Calculated properties

elementary step *N(CH₃)₂ + *HCOOH → *HN(CH₃)₂ + *HCOO on the Mo(111) surface; optB88-vdW//rev-vdW-DF2 (remark: the same calculation in rev-vdW-DF2 missed its lab check); activation barrier from the separately adsorbed reactants: 0.32 eV
reaction Ru(Cp)* + O* → Ru* + cyclo[CH(O)CHCHCHCH]* on Ru(10-11); RPBE//rev-vdW-DF2 (remark: the path may rise further; a lower path, on which other bonds change too, may exist; only an estimate, as no saddle converged); activation barrier from the separately adsorbed reactants: 3.13 eV